Simulation summary

According to r2SCAN, a free-standing [100] nanowire (d = 0.47 nm) of dinickel silicide (space group Pnma, no. 62) (Ni5Si3 per period, 8 atoms in total) has a share of the bulk's bonds lost in the ideal cut (bonds of up to 2.78 Å) of 47 % and a share of undercoordinated atoms in the ideal cut of 100 %.